{"formula": "C49 titanium disilicide", "sg": "No. 63", "case": "dilute Cr solute", "xc": "r2SCAN meta-GGA", "heat of solution of Cr [eV]": 0.47, "heat of solution of Cr at saturation [eV]": 1.27, "change of volume by one atom of Cr [Å³]": -2.5}
{"formula": "AlFeSi₂", "sg": "No. 63", "case": "dilute Cr solute", "xc": "r2SCAN meta-GGA", "heat of solution of Cr [eV]": -0.09, "heat of solution of Cr at saturation [eV]": 0.71, "change of volume by one atom of Cr [Å³]": 3.3}